compound	symmetry	case	method	remark	result
β-Si3N4(0001) with 6.0 NH2 and 6.0 NH per nm²	-	reaction Fe(CO)5 → Fe(CO)4* + CO (neutral ligand's displacement), 1.50 nm² cell	ωB97M-V//r2SCAN+rVV10	not checked against measurements	adsorption energy before reaction (negative if bound) -0.46 eV; reaction energy (from the separated reactants to the separated products) 0.40 eV; reaction energy (from the separated reactants to the separated products, at the best site found) 0.18 eV; reaction energy (from the separated reactants to the adsorbed products, before desorption) 0.35 eV; desorption energy of the gaseous product 0.05 eV
w-Al0.67Sc0.33N(0001) capacitor (Pt(111) electrodes, shorted, V = 0)	-	8 cation planes thick, ordered alloy with zigzag chains of the rarer cation, fcc Pt strained to fit the film, single domain, with 1/3 F added for each outermost cation at its top interface, at the bottom electrode	TASK on r2SCAN+rVV10 geometries	the same calculation in r2SCAN+rVV10 missed its lab check; an interface reacted; includes any change in the interface's bonding	change in the electron barrier on polarization switching (pointing away from the electrode minus toward it) -0.48 eV
bulk GaF3 crystal	R-3c	etch reaction GaF3(s) + 3 H(Me2amd)(g) → Ga(Me2amd)3(g) + 3 HF(g) (Me2amd = N,N'-dimethylacetamidinate)	HSE06-D3(BJ)//r2SCAN+rVV10	only r2SCAN+rVV10 has a lab check's verdict	overall reaction energy per atom removed 2.49 eV
amorphous InGaZnO_x (In/Ga/Zn molar ratio 1/2/1)	-	O atom (bonded to 1 In and 3 Ga; 3.38 Å from the defect) at an O vacancy with one H 2.3 Å away (charge -1; as H on metal; the missing O was bonded to 1 In, 2 Ga and 1 Zn; the metals nearest to the vacant site are Ga at 1.6 Å, In at 1.7 Å, Ga at 2.5 Å, Zn at 2.6 Å and In at 3.7 Å)	r2SCAN meta-GGA	such values missed their lab check; a learned potential made the glass; metals trap two of the electrons, and in HSE06 such forms are almost never as stable as charge +1	quadrupole coupling C_Q of ¹⁷O 3.95 MHz; field-gradient asymmetry η 0.57
Al3Ti	I4/mmm, No. 139	free-standing (101) nanofilm (thickness 1.83 nm), D0₂₂ structure, 21 atomic layers, Al-terminated on both faces with the cut 0.87 Å above the next Al layer	r2SCAN meta-GGA	this method missed its lab check on elements' work functions	work function 4.06 eV
process *cyclo-C5H5 → *CHCHCHCHCH on the Rh(100) facet	-	-	rev-vdW-DF2	not checked against measurements	reaction energy (each species adsorbed separately) 0.54 eV
Si0.5Ge0.5(100)-2×1 with one H saturating the dangling bond of each dimer atom	-	etch step (*Ge)(*Si)(*SiH)GeF + HF(g) → (*Ge)(*SiH)GeF2 + *SiH (HF breaking the Ge-Si back bond), initial d(Ge–F) = 1.77 Å, d(Ge–Si) = 2.40 and 2.46 Å, d(Ge–Ge) = 2.44 Å at the reacting Ge, cleaved bond 2.40 Å, cell area 1.22 nm²	r2SCAN+rVV10	one random arrangement of the alloy	Ge-F distance at the transition state (a bond that the reaction forms) 2.02 Å; Si-H distance at the transition state (a bond that the reaction forms) 1.85 Å; F-H distance at the transition state (a bond that the reaction breaks) 1.13 Å; Ge-Si distance at the transition state (a bond that the reaction breaks) 2.94 Å; lower bound on the transition state's imaginary frequency 711 cm-1
monoclinic HfO2	P21/c	S on O's site next to Sr on Hf's site, in its lowest form at each charge	HSE06 hybrid DFT	not checked against measurements	relaxation volume (charge 0) 14.6 Å³; slope of the formation energy with tensile biaxial strain in the (001) plane (charge 0) -400 meV/%; slope of the formation energy with tensile strain under uniaxial stress along [100] (charge 0) -122 meV/%
clean Cu2O(111) surface	-	recoil ejection of O from the surface, T = 0 K, cell area A = 1.24 nm², outward recoil ⊥ surface, O bound to 3 substrate Cu atoms, height −0.01 Å relative to the topmost atom	PBEsol on r2SCAN geometries	not checked against measurements	frozen-atom removal energy (to take neutral O far away with every atom frozen) 7.13 eV
amorphous In-Zn mixed oxide with a molar In-to-Zn ratio of 2:1	-	In atom (with a share of the trapped electrons; neighbours O at 2.10, 2.10 and 2.34 Å; H at 2.39 Å; nearest metal In at 2.78 Å; 1.41 Å from the defect) at an O vacancy holding one H (charge -1; as H on metal; the missing O was bonded to 2 In and 1 Zn; nearest metals In at 1.4 Å, In at 2.0 Å, Zn at 3.1 Å, Zn at 3.2 Å and In at 3.7 Å)	HSE06 on r2SCAN geometries	such values missed their lab check, which had only other elements; a learned potential made the glass; metals trap two of the electrons, and in HSE06 such forms are almost never as stable as charge +1; includes a lasting rearrangement of the glass	quadrupole coupling C_Q of ¹¹⁵In 339 MHz; field-gradient asymmetry η 0.75
reaction MoCl5* + SiH3* → MoCl4* + SiH3Cl* on Mo/Si-terminated tetragonal MoSi2(110)	-	-	optB88-vdW//rev-vdW-DF2	this method puts whole depositions too far uphill	reaction energy (each species adsorbed separately) -0.40 eV
first intermediate in the aqueous cleavage of the Ge-O bond of Ge(OH)3-OSiH3 (a cluster model of SiGe's oxide) by HF	-	no further explicit waters, etchant at 1 mol/L, associative path; at this point: adduct	ωB97M-V/SMD//B3LYP-D4	-	Ge-O Wiberg bond order (bond to the leaving group) 0.71; intrinsic atomic orbital charge on the central Ge 1.80 e; intrinsic atomic orbital charge on the leaving O -0.98 e; Ge-F Wiberg bond order (new bond) 0.53